Calculated properties

gas-phase dissociation Ga(OH)(Me-amd)2 → Ga(OH)(Me-amd) + Me-amd, Me-amd: N,N'-dimethylacetamidinato by r2SCAN-D4//ωB97X-D3(BJ) (remark: not checked against measurements) → bond dissociation energy at 0 K 3.46 eV
gas-phase dissociation SeMe(OSiMe3) → Se(OSiMe3) + CH3 by r2SCAN-D4//ωB97X-D3(BJ) (remark: not checked against measurements) → bond dissociation energy at 0 K 2.38 eV
gas-phase dissociation SeH(hmds) → Se(hmds) + H, hmds: bis(trimethylsilyl)amido by r2SCAN-D4//ωB97X-D3(BJ) (remark: not checked against measurements) → bond dissociation energy at 0 K 2.73 eV
gas-phase bond fission of VCl3(NiPr2) yielding VCl2(NiPr2) + Cl by ωB97M-V//ωB97X-D3(BJ) (remark: not checked against measurements) → bond dissociation energy at 0 K 3.09 eV
gas-phase dissociation Zr(NMe2)(OH)3 → Zr(NMe2)(OH)2 + OH by CCSD(T)//ωB97X-D3(BJ) (remark: not checked against measurements) → bond dissociation energy at 0 K 5.36 eV
the gas-phase dissociation InCl2(hmds) → InCl(hmds) + Cl, hmds: bis(trimethylsilyl)amido by B2GP-PLYP-D3(BJ)//ωB97X-D3(BJ) (remark: not checked against measurements) → bond dissociation energy at 0 K 3.84 eV
gas-phase dissociation CrCp(CO)(NO) → CrCp(NO) + CO by PBE0-D3(BJ)//ωB97X-D3(BJ) (remark: not checked against measurements; a ground state's spin is unsure) → bond dissociation energy at 0 K 1.40 eV
gas-phase dissociation MgCp2(NH3) → MgCp(NH3) + Cp by B2GP-PLYP-D3(BJ)//ωB97X-D3(BJ) (remark: not checked against measurements) → bond dissociation energy at 0 K 3.43 eV
the gas-phase dissociation PCl2(NiPr2) → PCl(NiPr2) + Cl by B2GP-PLYP-D3(BJ)//ωB97X-D3(BJ) (remark: not checked against measurements) → bond dissociation energy at 0 K 3.45 eV
gas-phase dissociation Cr(CO)4(CNMe) → Cr(CO)4 + CNMe, CNMe: methyl isocyanide by ωB97M-V//ωB97X-D3(BJ) (remark: not checked against measurements) → bond dissociation energy at 0 K 1.72 eV
gas-phase dissociation BMe2(dmp) → BMe2 + dmp, dmp: 3-dimethylaminopropyl by B2GP-PLYP-D3(BJ)//ωB97X-D3(BJ) (remark: not checked against measurements) → bond dissociation energy at 0 K 4.81 eV
gas-phase dissociation NiF(iPr-amd) → Ni(iPr-amd) + F, iPr-amd: N,N'-diisopropylacetamidinato by B2GP-PLYP-D3(BJ)//ωB97X-D3(BJ) (remark: not checked against measurements) → bond dissociation energy at 0 K 4.57 eV
the gas-phase dissociation LaCl3(thf) → LaCl3 + THF, thf: tetrahydrofuran by r2SCAN-D4//ωB97X-D3(BJ) (remark: not checked against measurements) → bond dissociation energy at 0 K 1.31 eV
gas-phase dissociation Ru(CO)3(NCMe) → Ru(CO)2(NCMe) + CO, NCMe: acetonitrile by PBE0-D3(BJ)//ωB97X-D3(BJ) (remark: not checked against measurements) → bond dissociation energy at 0 K 1.51 eV
gas-phase dissociation AsMe2(NiPr2) → AsMe2 + NiPr2 by B2GP-PLYP-D3(BJ)//ωB97X-D3(BJ) (remark: not checked against measurements) → bond dissociation energy at 0 K 2.38 eV
gas-phase dissociation Cr(CO)4(CNMe) → Cr(CO)3(CNMe) + CO, CNMe: methyl isocyanide by B2GP-PLYP-D3(BJ)//ωB97X-D3(BJ) (remark: not checked against measurements) → bond dissociation energy at 0 K 1.84 eV
the gas-phase dissociation PCl2(OtBu) → PCl(OtBu) + Cl by CCSD(T)//ωB97X-D3(BJ) (remark: not checked against measurements) → bond dissociation energy at 0 K 3.43 eV
gas-phase dissociation Cu(acac)(thf) → Cu(acac) + THF, acac: acetylacetonato, thf: tetrahydrofuran by r2SCAN-D4//ωB97X-D3(BJ) (remark: not checked against measurements) → bond dissociation energy at 0 K 0.99 eV
gas-phase bond fission of MoF5(NiPr2) yielding MoF4(NiPr2) + F by PBE0-D3(BJ)//ωB97X-D3(BJ) (remark: not checked against measurements) → bond dissociation energy at 0 K 3.22 eV
gas-phase dissociation MnCp(CO)(NCMe) → MnCp(NCMe) + CO, NCMe: acetonitrile by PBE0-D3(BJ)//ωB97X-D3(BJ) (remark: not checked against measurements; a ground state's spin is unsure) → bond dissociation energy at 0 K 0.29 eV
gas-phase dissociation ScCl3(PMe3) → ScCl3 + PMe3 by r2SCAN-D4//ωB97X-D3(BJ) (remark: not checked against measurements) → bond dissociation energy at 0 K 1.60 eV
gas-phase dissociation Ta(NEt)Br3 → TaBr3 + NEt by CCSD(T)//ωB97X-D3(BJ) (remark: not checked against measurements; a ground state's spin is unsure) → bond dissociation energy at 0 K 6.48 eV
isolated-molecule dissociation PCl2(hmds) → PCl2 + hmds, hmds: bis(trimethylsilyl)amido by r2SCAN-D4//ωB97X-D3(BJ) (remark: not checked against measurements) → bond dissociation energy at 0 K 3.33 eV
the gas-phase dissociation InMe(OSiMe3) → InMe + OSiMe3 by CCSD(T)//ωB97X-D3(BJ) (remark: not checked against measurements) → bond dissociation energy at 0 K 2.74 eV
gas-phase dissociation Se(NEt2)(OH) → Se(NEt2) + OH by r2SCAN-D4//ωB97X-D3(BJ) (remark: not checked against measurements) → bond dissociation energy at 0 K 2.44 eV
gas-phase dissociation NbO(OH)(OiPr)2 → NbO(OH)(OiPr) + OiPr by r2SCAN-D4//ωB97X-D3(BJ) (remark: not checked against measurements) → bond dissociation energy at 0 K 4.62 eV
gas-phase dissociation SnMe2(iPr) → SnMe(iPr) + CH3 by CCSD(T)//ωB97X-D3(BJ) (remark: not checked against measurements) → bond dissociation energy at 0 K 1.70 eV
gas-phase dissociation MnCp(CO)(SMe2) → MnCp(SMe2) + CO by B2GP-PLYP-D3(BJ)//ωB97X-D3(BJ) (remark: not checked against measurements; spin-contaminated) → bond dissociation energy at 0 K 1.23 eV
gas-phase dissociation Co(CO)2(NO)(NCMe) → Co(CO)2(NCMe) + NO, NCMe: acetonitrile by B2GP-PLYP-D3(BJ)//ωB97X-D3(BJ) (remark: not checked against measurements; spin-contaminated) → bond dissociation energy at 0 K 1.47 eV
gas-phase dissociation Ru(vtms)(CO)4 → Ru(vtms)(CO)3 + CO, vtms: vinyltrimethylsilane by r2SCAN-D4//ωB97X-D3(BJ) (remark: not checked against measurements) → bond dissociation energy at 0 K 1.40 eV
gas-phase dissociation InCl2(iPr-amd) → InCl2 + iPr-amd, iPr-amd: N,N'-diisopropylacetamidinato by PBE0-D3(BJ)//ωB97X-D3(BJ) (remark: not checked against measurements) → bond dissociation energy at 0 K 3.53 eV
gas-phase dissociation MgCp(iPr) → MgCp + iPr by CCSD(T)//ωB97X-D3(BJ) (remark: not checked against measurements) → bond dissociation energy at 0 K 2.27 eV